Simulation summary

Task: estimate the HSE result for interstitial Cu in galena (PbS) (space group Fm-3m).
Answer: closest copper–sulfur distance, charge state +1 2.40 Å